Calculations on Os incorporated on the Al sublattice in w-aluminum nitride (overall spin moment 1 μB when the defect charge is 0, 2 μB when it is -1) with r2SCAN (remark: such barriers missed their lab check, and real ones can be far lower) yield a classical activation energy for electron capture at charge 0, from the CC diagram of 0.33 eV and a ΔE_b for e⁻ capture (Marcus), initial charge state 0 of 0.30 eV.

With HSE06, we obtain for Os incorporated on the Ga sublattice in monoclinic gallium oxide (gallium site having 6 oxygen neighbours, mean distance 2.00 Å, excess of spin-up over spin-down worth 2 μB at charge +1 and 1 μB at charge 0) (remark: the host also self-traps holes; such barriers missed their lab check, and real ones can be far lower) a classical h⁺ capture barrier (CCD curve crossing, q_initial = 0) of 2.06 eV and an E_b (Marcus), hole capture, q = 0 of 2.08 eV.

Calculations on C on Si's site next to Ge on Si's site in β-Si3N4 [P63/m] (net spin 0 μB at charge 0 and 1 μB at charge -1, in a metastable form at charge 0) with r2SCAN (remark: from an extrapolated curve; such barriers missed their lab check, and real ones can be far lower) yield a classical activation energy for electron capture at charge 0, from the CC diagram of 0.04 eV, a ΔE_b for e⁻ capture (Marcus), initial charge state 0 of 0.00 eV and an E_b (Marcus), hole capture, q = -1 of 0.39 eV.

With DD-r²SCAN, we obtain for Cl on C's site next to interstitial H in 4H-SiC [P63mc] (on the quasi-cubic site of C, net spin 0 μB at charge +2 and 1 μB at charge +1) (remark: from an extrapolated curve; such barriers missed their lab check, and real ones can be far lower) a classical h⁺ capture barrier (CCD curve crossing, q_initial = +1) of 1.32 eV.

With HSE06, we obtain for Mg on Ti's site in tetragonal SrTiO3 [I4/mcm] (net spin 1 μB at charge -1 and 0 μB at charge -2) (remark: one charge is never the lowest (negative U); depends on the cell's size; may include a distortion of the host itself; such barriers missed their lab check, and real ones can be far lower) a classical activation energy for electron capture at charge -1, from the CC diagram of 0.38 eV.

Calculations on Cr incorporated on the Al sublattice in B3 aluminum arsenide (overall spin moment 2 μB when the defect charge is +1, 3 μB when it is 0) with DD-r²SCAN (remark: may be a broken-symmetry spin state; from an extrapolated curve; such barriers missed their lab check, and real ones can be far lower) yield a classical h⁺ capture barrier (CCD curve crossing, q_initial = 0) of 0.13 eV.

Calculations on a Pd substitutional in diamond-cubic germanium [Fd-3m, cubic] (overall spin moment 1 μB when the defect charge is -1, 0 μB when it is -2) with HISS (remark: the spin is unsure; the carrier changes its orbital on the way; such barriers missed their lab check, and real ones can be far lower) yield a classical activation energy for electron capture at charge -1, from the CC diagram of 0.07 eV, a ΔE_b for e⁻ capture (Marcus), initial charge state -1 of 0.02 eV and an E_b (Marcus), hole capture, q = -2 of 0.81 eV.

With DD-r²SCAN, we obtain for P incorporated on the O sublattice in B4 zinc oxide (overall spin moment 0 μB when the defect charge is +1, 1 μB when it is 0) (remark: one charge is never the lowest (negative U); a lower electronic state was found; one vibration describes it poorly; from an extrapolated curve; such barriers missed their lab check, and real ones can be far lower) a classical activation energy for electron capture at charge +1, from the CC diagram of 0.30 eV.